When the (11-20) surface of NaCuCl2 [P3m1] (8.1 Å film) is calculated with DFT (PBE), the E_vac − E_CBM is 2.54 eV.

We ran DFT-LDA on the neutral cadmium self-interstitial in Zn2CdMg2O5 [Cm] (pure-element reservoirs, 30-atom supercell) (remark: doubtful: it includes the strain energy of another functional's geometry) and found that its energy of formation is 2.17 eV.

We ran PBEsol+D3 on GaInS2 [R3m] and found that its CBM effective mass is 0.15 mₑ.

We ran PBE+D3 on an atomically thin sheet of Ga2SeS [P3m1] (3 monolayers) and found that its calculated band gap E_g is 1.64 eV.